Simulation summary

proton dissociation step [Au(C2H3O2)(H2O)3]^2+ <=> [Au(C2H3O2)(OH)(H2O)2]^+ + H^+ in water, ligand, in any protonation state: acetate by r2SCAN-D4/SMD//B3LYP-D4 with 12 explicit outer waters (remark: the same calculation in ωB97M-V/SMD missed its lab check; the method's mean absolute error on like measurements is 2.6 log units) -> pKa (25 °C) -5.1